## FeMnSi2 [No. 123], neutral Si_Fe, supercell size: 32 atoms, reference: pure elements
r2SCAN results
remark: doubtful: a missing or small moment may come from starting with too little spin, or none
formation energy: 2.2 eV